Calculated properties

With evGW0@r2SCAN, we obtain for PbIn<sub>2</sub>F<sub>4</sub> [I4/mmm] a computed band gap of 2.5 eV.

Calculations on PbAu [P6<sub>3</sub>/mmc] with WC yield a computed band gap of 0.0 eV.

With HISS, we obtain for K5AgO2Se [P4/mmm] a computed band gap of 3.3 eV.

Calculations on Ga<sub>5</sub>InAg [P4/mmm] (under biaxial strain of -1.2% in the (110) plane) with r2SCAN+SOC yield a computed band gap of 0.0 eV.

Calculations on GaFe<sub>6</sub>Ta [P4/mmm] with WC yield a computed band gap of 0.0 eV.

Calculations on HgS [R3m] with DFT-HSE06 yield a computed band gap of 0.4 eV. As measured, HgS (P3121) has a band gap of 2.1 eV (red form).

Calculations on CoGe2 [Cmce] (+4.5% biaxial strain in the (100) plane, other dimensions held) with DFT-PBEsol yield a computed band gap of 0.0 eV. When unstrained CoGe2 (phase not stated) is measured, the band gap is 0 eV (metallic, no gap).

With vdW-DF-C09, we obtain for La<sub>2</sub>GeBr<sub>2</sub> [P-3m1] a computed band gap of 0.2 eV.

With r2SCAN+D3(BJ), we obtain for AlZn<sub>3</sub>La [I4mm] (+1.6% uniaxial strain parallel to [110]) a computed band gap of 0.0 eV.

Calculations on Ag<sub>3</sub>LaSb<sub>2</sub> [P-3m1] (strained +1.12% in shear between [1-100] and [11-20]) with SCAN0 yield a computed band gap of 0.9 eV.

With DFT-HSE06, we obtain for Mo<sub>2</sub>Ta<sub>4</sub>C<sub>3</sub> [P3m1] a computed band gap of 0.0 eV.

With DFT-PBEsol, we obtain for Mo<sub>2</sub>TaSi<sub>3</sub>C<sub>6</sub> [P3m1] a computed band gap of 0.0 eV.

With DD-r2SCANH, we obtain for MnZnNa<sub>2</sub>Cl<sub>6</sub> [R3] (at the lattice parameters of Na<sub>2</sub>CdMnCl<sub>6</sub>) a computed band gap of 5.5 eV.

With SCAN+rVV10, we obtain for MgGeSe<sub>2</sub> [P4/mmm] a computed band gap of 0.0 eV.

Calculations on Ni<sub>6</sub>AlZr [P4/mmm] with r2SCAN+rVV10 yield a computed band gap of 0.0 eV.

Calculations on Mo<sub>2</sub>V<sub>7</sub> [C2/m] with DFT-r2SCAN yield a computed band gap of 0.0 eV.

With DFT-HSE06, we obtain for Cs3NbSe2Te2 [Fmm2] a computed band gap of 2.4 eV.

Calculations on ordered NaSe<sub>0.5</sub>S<sub>0.5</sub> [P6<sub>3</sub>mc] (under biaxial strain of +0.8% in the (10-10) plane) with DFT-r2SCAN yield a computed band gap of 1.1 eV.

Calculations on MgHg3S4 [R3m] (+1.6% biaxial strain in the (0001) plane) with evGW0@r2SCAN yield a computed band gap of 0.8 eV.

With DFT-PBEsol, we obtain for Pb2Zn2SeTe3 [P-4m2] (on the lattice of Cd2Zn2SeTe3) a computed band gap of 0.0 eV.

With rev-vdW-DF2, we obtain for titanium nitride bromide [R-3m] (at the lattice parameters of ZrNBr) a computed band gap of 0.9 eV.

Calculations on CuMgRbTe<sub>2</sub> [I-4m2] (+1% uniaxial strain parallel to [110]) with DFT-HSE06 yield a computed band gap of 2.6 eV.

Calculations on ordered Hf<sub>0.5</sub>Zr<sub>0.5</sub>IrCoPb [P-4m2] with PBEsol+SOC yield a computed band gap of 0.0 eV.

With mBEEF, we obtain for Tl<sub>2</sub>Sr<sub>2</sub>Se<sub>5</sub> [Ima2] a computed band gap of 0.0 eV.